Calculations on chromium at the silicon position in 3C-SiC [F4̄3m, No. 216] (3C, charge state +1, spin-1/2, near-D2d point group) with DD-PBE0 on HSE06 geometries yield a sum of C atomic spin populations of -0.24 electrons, a sum of Cr atomic spin populations of 1.18 electrons and a sum of Si atomic spin populations of 0.06 electrons.